Calculated properties

monoclinic hafnia, Ba substitutional on Hf neighboring a C substitutional on O, charge +1, spin 1/2, on the O site with 3 Hf at a mean 2.08 Å, about C1 symmetry | HSE06 hybrid DFT (remark: this charge is never the stable one) | total net spin on barium atoms 0.01 electrons | total net spin on carbon atoms 0.63 electrons | total net spin on hafnium atoms 0.09 electrons | total net spin on oxygen atoms 0.28 electrons